Crystal & Symmetry & Case & Method & Remark & Result \\
\hline
In$_{8}$O$_{8}$STe$_{3}$ & P4/mmm & - & MACE-MPA-0 (machine-learned potential) & - & lowest zone-center optical phonon frequency (negative if imaginary) -134.7 cm-1 \\
CSi3 & P-4m2 & at 6 GPa & PBE & without LO-TO splitting & ω$_{max}$(Γ) 642 cm-1 \\